Calculated properties

crystal  symmetry  functional  result
RhTeAt  C2/m  r2SCAN+rVV10  principal component of the electric field gradient at the rhodium site -2.17 ×10²¹ V/m²; rhodium electric field gradient (EFG) asymmetry parameter 0.40; principal component of the electric field gradient at the tellurium site -10.2 ×10²¹ V/m²; tellurium electric field gradient (EFG) asymmetry parameter 0.84; principal component of the electric field gradient at the astatine site 31.3 ×10²¹ V/m²; astatine electric field gradient (EFG) asymmetry parameter 0.51
Cs2PdI2Cl2  Pmm2  r2SCAN+rVV10  principal component of the electric field gradient at the iodine site 62.0 ×10²¹ V/m²; iodine electric field gradient (EFG) asymmetry parameter 0.14; absolute value of eQV_zz/h at the iodine nucleus 1032 MHz; highest I NQR frequency 308 MHz; principal component of the electric field gradient at the chlorine site 15.3 ×10²¹ V/m²; chlorine electric field gradient (EFG) asymmetry parameter 0.22
Mn3FeIr4  Pmmm  r2SCAN  principal component of the electric field gradient at the iron site -3.06 ×10²¹ V/m²; iron electric field gradient (EFG) asymmetry parameter 0.74
HfPdAl  Pnma  r2SCAN  principal component of the electric field gradient at the hafnium site 10.8 ×10²¹ V/m²; hafnium electric field gradient (EFG) asymmetry parameter 0.71; absolute value of eQV_zz/h at the hafnium nucleus 879 MHz; highest Hf NQR frequency 178 MHz; principal component of the electric field gradient at the palladium site -4.98 ×10²¹ V/m²; palladium electric field gradient (EFG) asymmetry parameter 0.92
La4GaSnO  Cmcm  r2SCAN  principal component of the electric field gradient at the oxygen site 2.94 ×10²¹ V/m²; oxygen electric field gradient (EFG) asymmetry parameter 0.02; absolute value of eQV_zz/h at the oxygen nucleus 1.82 MHz; highest O NQR frequency 0.545 MHz
BiSe2  C2/m  r2SCAN+rVV10  principal component of the electric field gradient at the bismuth site -31.1 ×10²¹ V/m²; bismuth electric field gradient (EFG) asymmetry parameter 0.05; absolute value of eQV_zz/h at the bismuth nucleus 317 MHz; highest Bi NQR frequency 52.8 MHz
LaSnTe3  C2/m  r2SCAN+rVV10  principal component of the electric field gradient at the lanthanum site -3.68 ×10²¹ V/m²; lanthanum electric field gradient (EFG) asymmetry parameter 0.90; absolute value of eQV_zz/h at the lanthanum nucleus 18.3 MHz; highest La NQR frequency 3.59 MHz; principal component of the electric field gradient at the tin site -14.2 ×10²¹ V/m²; tin electric field gradient (EFG) asymmetry parameter 0.07
Ta2Ru5SiB2  P4/mbm  r2SCAN  principal component of the electric field gradient at the tantalum site 18.4 ×10²¹ V/m²; tantalum electric field gradient (EFG) asymmetry parameter 0.53; absolute value of eQV_zz/h at the tantalum nucleus 1414 MHz; highest Ta NQR frequency 294 MHz; principal component of the electric field gradient at the silicon site 2.31 ×10²¹ V/m²; silicon electric field gradient (EFG) asymmetry parameter 0.00
K2Pb(BO3)2  R-3m  r2SCAN  principal component of the electric field gradient at the boron site 2.71 ×10²¹ V/m²; boron electric field gradient (EFG) asymmetry parameter 0.00; absolute value of eQV_zz/h at the boron nucleus 2.66 MHz; highest B NQR frequency 1.33 MHz; principal component of the electric field gradient at the oxygen site -10.2 ×10²¹ V/m²; oxygen electric field gradient (EFG) asymmetry parameter 0.94
C12H12CuN2O2S  P-1  r2SCAN+rVV10  principal component of the electric field gradient at the copper site -8.48 ×10²¹ V/m²; copper electric field gradient (EFG) asymmetry parameter 0.56; absolute value of eQV_zz/h at the copper nucleus 45.1 MHz; highest Cu NQR frequency 23.7 MHz; principal component of the electric field gradient at the sulfur site 21.1 ×10²¹ V/m²; sulfur electric field gradient (EFG) asymmetry parameter 0.05
Rb2Na2BaSb2  R-3m  r2SCAN+rVV10  principal component of the electric field gradient at the antimony site 0.34 ×10²¹ V/m²; antimony electric field gradient (EFG) asymmetry parameter 0.00; absolute value of eQV_zz/h at the antimony nucleus 4.50 MHz; highest Sb NQR frequency 1.35 MHz
TaV2Ga2  C2/m  r2SCAN  principal component of the electric field gradient at the tantalum site 25.5 ×10²¹ V/m²; tantalum electric field gradient (EFG) asymmetry parameter 0.59; absolute value of eQV_zz/h at the tantalum nucleus 1954 MHz; highest Ta NQR frequency 403 MHz; principal component of the electric field gradient at the vanadium site -1.46 ×10²¹ V/m²; vanadium electric field gradient (EFG) asymmetry parameter 0.46